First-principles data

BeZn3O4 (space group Pmn21, #31), Li_Be defect by r2SCAN with HSE06 band edges (remark: further charges may be stable) => number of unpaired electrons in the 0 charge state 1, number of unpaired electrons in the -1 charge state 0.00
AlZn2AgS4 (space group I-42m, #121), Li_Zn defect by r2SCAN with HSE06 band edges => number of unpaired electrons in the 0 charge state 1, number of unpaired electrons in the -1 charge state 0.00
BiAgF4 (space group P4/mmm, #123), Ag_i defect by r2SCAN with HSE06 band edges => number of unpaired electrons in the +1 charge state 0.00, number of unpaired electrons in the 0 charge state 1
MgSiAsP (space group Cc, #9), O_P defect by r2SCAN with HSE06 band edges => number of unpaired electrons in the +1 charge state 0.00, number of unpaired electrons in the 0 charge state 1, number of unpaired electrons in the -1 charge state 0.00
BaB2Se4 (space group Cc, #9), v_Se defect, Wyckoff site 4a, x = 0.1, y = 0.22, z = 0.53 by r2SCAN+rVV10 with HSE06 band edges (remark: further charges may be stable) => number of unpaired electrons in the +2 charge state 0.00, number of unpaired electrons in the +1 charge state 1, number of unpaired electrons in the 0 charge state 0.00
α-silicon nitride, B_i defect by r2SCAN with HSE06 band edges (remark: further charges may be stable) => number of unpaired electrons in the -3 charge state 0.00
Ba(N3)2 (barium azide) (space group P21/m, #11), Si_N defect, 2e site (0.35, 0.25, 0.89) by r2SCAN with HSE06 band edges (remark: further charges may be stable) => number of unpaired electrons in the +3 charge state 0.00, number of unpaired electrons in the +2 charge state 1, number of unpaired electrons in the 0 charge state 1, number of unpaired electrons in the -1 charge state 0.00
AlTaO4 (space group I41md), Si on Al's site by r2SCAN with HSE06 band edges (remark: further charges may be stable) => number of unpaired electrons in the +1 charge state 0.00, number of unpaired electrons in the 0 charge state 1